Calculated properties

GeSiS₄ (I4̄) by derived from ABINIT (r²SCAN) and from the RPA on formation and cohesion (on r²SCAN's orbitals) => RPA formation energy minus that of the density functional -0.02 eV per atom
CrSi2-type TaGe₂ by derived from our DFT code (r²SCAN) and from the RPA on formation and cohesion (on r²SCAN's orbitals) => RPA formation energy minus that of the density functional -0.043 eV per atom
LiSrCaGe₃ (Fmmm) by derived from our DFT code (r²SCAN) and from the RPA on formation and cohesion (on r²SCAN's orbitals) => RPA formation energy minus that of the density functional 0.061 eV per atom
A-site-ordered perovskite NaCu₃Ru₄O₁₂ by derived from VASP (r²SCAN) and from the RPA on formation and cohesion (on r²SCAN's orbitals) => RPA formation energy minus that of the density functional 0.14 eV per atom
Sr2GaTaO6 (I4/m) by derived from our DFT code (r²SCAN) and from the RPA on formation and cohesion (on r²SCAN's orbitals) => RPA formation energy minus that of the density functional -0.009 eV per atom